Simulation summary

Mo₂N (I4₁/amd, #141), isolated 0.43 nm thick (100) slab, 2 atomic layers, 300 K, current along [010]; r2SCAN (remark: not checked against measurements); Sharvin conductance per width G_Sh/W at a Fermi-level offset of -0.2 eV: 5.46 G₀/nm; Sharvin conductance per width G_Sh/W at a Fermi-level offset of -0.1 eV: 6.63 G₀/nm; Sharvin conductance per width G_Sh/W at a Fermi-level offset of +0.1 eV: 6.07 G₀/nm; Sharvin conductance per width G_Sh/W at a Fermi-level offset of +0.2 eV: 4.95 G₀/nm
O vacancy in low-density a-InGaZnO₄ (density 4.75 g/cm³), mean over 3 sites with 1 In + 2 Ga around the O site; HSE06 (remark: a learned potential made the glass; not checked against measurements); smallest single-jump barrier for the vacancy to move, charge +2: 0.43 eV
Hf on W's site in free-standing monolayer 2H-WS2; HSE06 (remark: not checked against measurements); formation energy of the neutral defect relative to bulk hcp Hf and bulk bcc W: -0.29 eV
B diffusion toward the bulk at the Ru(0001) surface, 1.7 B atoms/nm², from its most stable site up to 2.15 Å deep to that 2.15 to 4.3 Å deep; RPBE on rescaled rev-vdW-DF2 geometries (remark: not checked against measurements); E_a (overall, without ZPE): 2.47 eV
reaction of Ti(OH)₃(OTiF(OH)₂) with HCl in water to yield TiFCl(OH)₂ and Ti(OH)₄, undissociated molecules at 1 mol/L in pure water, no explicit solvent; ωB97M-V/C-PCM//B3LYP-D4 (remark: checked against only a few measurements); ΔG at 25 °C: -13.6 kJ mol⁻¹
bare, unpassivated (001) surface of the C54 polymorph of TiSi₂, C atom (bonded to O and 2 C, and to Si of the surface) of intact adsorbed hexafluoroacetylacetone (enol), coverage 0.64 per nm²; r2SCAN ΔSCF on r2SCAN+rVV10 geometries (remark: its lab check passed, but had no case like this; the thin slab distorts; the surface is metastable, as it has a lower form); binding energy E_b of the carbon 1s level with respect to the Fermi energy after calibration to one experimental line: 286.88 eV
bare Rh(111), Mo atom (in C4MoO4; bonded to 4 C and O, and to 4 Rh of the surface) of reacted Mo(CO)6 (split into C4MoO4 (on Rh) and 2 × CO (on Rh)), coverage 1.01 per nm²; r2SCAN on r2SCAN+rVV10 geometries (remark: other products may be lower); ground-state partial charge on Mo from Bader analysis: 1.34 e; Mo Bader charge (core-hole state, incl. hole charge): 0.96 e; screening electrons gained by the adsorbate with the core hole (Bader count, which overstates charge transfer): 1.08
an antiparallel bilayer of WSe2 with its upper layer shifted 7/12 of the cell's long diagonal from AbA AcA stacking, sites lettered from the bottom, anions in capitals, AbA BaB is at 1/3; r2SCAN+rVV10 (remark: not checked against measurements); relative energy with respect to AbA BaB stacking: 25.87 meV per unit cell; d_int (distance between the layers' facing atomic planes): 3.411 angstrom
GaN, Oᵢ, charge 0, Cs symmetry, local vibrational mode: the highest of 3, mainly a stretch of N-O; PBEsol at r2SCAN's lattice; harmonic frequency: 1017 cm^-1
alpha-AlF3 (R-3c), W on Al's site; DD-RSH-CAM (remark: spin-orbit coupling matters here, and is left out; less sure for a partly filled d or f shell; the carriers may be the host's own; a charge may not be stable; the host's gap may be too wide); (+3/+2) charge transition level above the VBM: 3.70 eV; (+3/+2) charge transition level below the CBM: 11.82 eV
Hf-substituted R3m InGaZnO₄ (Ga-site fraction 4%, dopant density 4.9×10²⁰ cm⁻³), crystal with Ga and Zn in separate layers, periodic array of neutral dopants, at the undoped r2SCAN lattice, no spin-orbit coupling; r2SCAN (remark: not checked against measurements); band velocity at the Fermi surface normalized to the undoped band's (corrected for the dopant array's band folding): 0.99; unfolded spectral weight at the Fermi wave vector k_F: 99 %; proportion of the band's wavefunction weight on Hf sites at E = E_F: 0.4 %; projected weight of the undoped band on the atom to be replaced, at the Fermi surface: 0.6 %
near-surface outward diffusion of atomic B in the Al-terminated RuAl(100) slab, 1.4 B atoms/nm², from its most stable site 2.15 to 4.3 Å deep to that up to 2.15 Å deep; r2SCAN+rVV10 + harmonic transition-state theory on rescaled rev-vdW-DF2 geometries and vibrations (remark: not checked against measurements); decadic logarithm of the 200 °C rate coefficient in s⁻¹: 0.7; decadic logarithm of the 300 °C rate coefficient in s⁻¹: 2.9; decadic logarithm of the 400 °C rate coefficient in s⁻¹: 4.4
hydroxylated α-cristobalite SiO₂(101) with 4.9 single silanols per nm², etch step (*O)3SiF + F2(g) → (*O)2SiF2 + *OF (F2 breaking the Si-O back bond), 1.63 nm² cell; RPBE//r2SCAN+rVV10 (remark: not checked against measurements); initial-state adsorption energy E_ads (negative values indicate binding): 0.01 eV; reaction energy referenced to the separated reactants: -0.69 eV
Gd in place of Hf paired with a vacancy of O at the 180° domain wall on (010) in polar orthorhombic (Pca21) HfO2, with the tetragonal pattern reversed and the polar layers in register, which is locally Pbca, charge +1, defect at (0, 0, 0) and (0.25, -0.25, -0.25) of the non-polar parent's cell, 3-fold O site, one defect per 53 Å² of wall; r2SCAN on r2SCAN+rVV10 geometries (remark: not checked against measurements; the defect partly reverses its neighbours; the defect changes its form as the wall passes; a layer can be half reversed, so the wall's places are only nominal; the defect's form is only metastable; uncorrected for its images' field, which can attract the wall); binding energy between defect and domain wall, E_b > 0 for attraction: -0.062 eV
Ge(100)-(2×1), with one OH and one H on each dimer, and every OH on the same side of the row, band of the bend of OH bonded to Ge and Hf (the higher in wavenumber of 2 such; one mode per cell) at the reacting site after the step O-H* + HfCl4 → O-HfCl3* + HCl, 1.3 nm² cell; rev-vdW-DF2 (remark: not checked against measurements; the product may have lower forms); IR intensity per cell with the field normal to the surface: 81 km/mol
the gas-phase dissociative electron attachment e⁻ + C2HCl3 → CCl2CCl⁻ + H, parent molecule: trichloroethylene; ωB97M-V//ωB97X-D3(BJ) (remark: not checked against measurements); thermochemical threshold at 0 K: 2.09 eV